Simulation summary

1. NiOZr3 (Cmcm, #63), biaxial ε_∥ = -1%, (001) plane: HISS average DOS within approximately ±0.2 eV of the Fermi level 0.429 states/eV per atom, E_strain 3.626 meV per atom, average of the two in-plane principal stresses (tension taken as positive) -3.659 GPa
2. Al2CoY (Cmcm, #63): AM05 average DOS within approximately ±0.2 eV of the Fermi level 0.760 states/eV per atom
3. Ba2IrO4 (I4/mmm, #139), biaxial ε_∥ = -0.5%, (110) plane: DFT-LDA average DOS within approximately ±0.2 eV of the Fermi level 0.534 states/eV per atom
4. Ag2Sc3Zn (P4/mmm, #123), at the lattice parameters of Sc3Cu2Zn: PBEsol+SOC average DOS within approximately ±0.2 eV of the Fermi level 0.822 states/eV per atom
5. AgAuMg2 (Fm-3m, #225), initially I4/mmm: HSE06 hybrid DFT average DOS within approximately ±0.2 eV of the Fermi level 0.236 states/eV per atom, average v_F 14.68 10⁵ m/s
6. MoS3TeZr (P3m1, #156): DFT-LDA average DOS within approximately ±0.2 eV of the Fermi level 0.501 states/eV per atom
7. Cu3Rh2 (I4/mmm, #139): SOGGA average DOS within approximately ±0.2 eV of the Fermi level 1.246 states/eV per atom, spin polarization ratio near the Fermi energy -12.99 %, largest atomic spin magnetic moment 0.328 μ_B
8. MnAu5 (P-62m), +2.25% shear strain between [0001] and [1-100]: MS-PBEl average DOS within approximately ±0.2 eV of the Fermi level 0.348 states/eV per atom, spin polarization ratio near the Fermi energy -18.33 %, largest atomic spin magnetic moment 4.250 μ_B